Simulation summary

BCsSe₃ in #14, interstitial H atom (Hᵢ)
functional: r²SCAN+rVV10, against HSE06's band edges
defect's deepest level, from the nearer band edge: 0.92 eV
defect's donor level, below the conduction-band bottom: 1.84 eV
defect's acceptor level, above the valence-band top: 0.92 eV
formation energy of interstitial H⁺ at the valence-band top: 0.82 eV